Calculations on the reaction Hf* + NH3(g) → Hf(NH3)* at a top Hf atom (originally bonded to 6 F; already out on the surface, 6.3 Å from its lattice site) on fluorinated (-111) facet of m-HfO2 carrying 18.3 F per square nanometre (rebuilt surface, 1.31 nm² simulation cell) with r2SCAN+rVV10 (remark: not checked against measurements; the surface has many rebuilt forms, and lower ones may exist; the surface is metastable, as it has a lower form) yield a reaction energy ΔE for taking up the ligand of -1.63 eV.
Calculations on a free-standing (111) film of 6 cation layers cut from monoclinic (P21/c) HfO2 (bare, doped with 2 Y for Hf and 1 O vacancy per 49 Å² cell, dopants in the second cation layer) with PBEsol on r2SCAN+rVV10 geometries (remark: not checked against measurements) yield a dopant formation energy with bixbyite Y2O3 as source and monoclinic HfO2 as sink of 0.147 eV per Y and an E_vac offset change vs. undoped film (dopant-side face − far face) of -0.76 eV.